First-principles data

1. reactant complex of the gas-phase ligand exchange NbCp(CO)4 + AlCl3 → NbCl(CO)4 + AlCpCl2, S = 0: PW6B95-D3(BJ)//ωB97X-D3(BJ) (remark: not checked against measurements) enthalpy at 298 K with respect to the infinitely separated reactants -73.5 kJ mol⁻¹
2. product complex of the gas-phase ligand exchange BHCl2 + BH3 → BH2Cl + BH2Cl, S = 0: PBE0-D3(BJ)//ωB97X-D3(BJ) (remark: not checked against measurements) enthalpy at 298 K with respect to the infinitely separated reactants -116.8 kJ mol⁻¹
3. intermediate of the gas-phase abstraction NiCl2 + GeH3 → NiCl + GeH3Cl, doublet intermediate bearing both the old and the new bond: ωB97M-V//ωB97X-D3(BJ) (remark: not checked against measurements) enthalpy at 298 K with respect to the infinitely separated reactants -158.7 kJ mol⁻¹
4. the reactant complex of the gas-phase insertion WH2Cp2 + GeH2 → WH(GeH3)Cp2, singlet: ωB97M-V//ωB97X-D3(BJ) (remark: not checked against measurements) enthalpy at 298 K with respect to the infinitely separated reactants -89.7 kJ mol⁻¹
5. pre-reaction complex of the gas-phase abstraction Sb(N(CH3)2)3 + NH2 → Sb(CH3NCH2)(N(CH3)2)2 + NH3, spin doublet: ωB97M-V//ωB97X-D3(BJ) (remark: not checked against measurements) enthalpy at 298 K with respect to the infinitely separated reactants -75.4 kJ mol⁻¹
6. the reactant complex of the gas-phase protolysis MoBr4 + HN(CH3)2 → Mo(N(CH3)2)Br3 + HBr, triplet: r²SCAN-D4//ωB97X-D3(BJ) (remark: not checked against measurements) enthalpy at 298 K with respect to the infinitely separated reactants -102.1 kJ mol⁻¹
7. reactant complex of the gas-phase oxidative addition Cu(acac) + H2O → CuH(acac)(OH), singlet; acac: acetylacetonate: PBE0-D3(BJ)//ωB97X-D3(BJ) (remark: not checked against measurements) enthalpy at 298 K with respect to the infinitely separated reactants -64.6 kJ mol⁻¹
8. precursor complex in the gas-phase ligand metathesis of AlH(CH3)2 with SiH(CH3)3 giving AlH2(CH3) and Si(CH3)4, S = 0: PW6B95-D3(BJ)//ωB97X-D3(BJ) (remark: not checked against measurements) enthalpy at 298 K with respect to the infinitely separated reactants -36.9 kJ mol⁻¹